Simulation summary

With r2SCAN, we obtain for TaV8W3 [P3m1] a colour CIELAB (L*) of 82, a colour CIELAB (a*) of 0.00, a colour CIELAB (b*) of -2 and a colour CIELAB (C*) of 2.